DFT results

tetragonal Sc5SiTe4 (space group I4/m), +4.5% (001) biaxial strain by PBEsol → mean atomic volume 25.4 Å³/atom